Calculations on dyscrasite (Ag3Sb) (Pmm2) with GGA-PBE yield an average DOS within approximately ±0.4 eV of the Fermi level of 0.295 states/eV per atom.
With r2SCAN meta-GGA, we obtain for ZrTiSi4 (zirconium titanium silicide) (P2/c) an average DOS within approximately ±0.4 eV of the Fermi level of 0.329 states/eV per atom.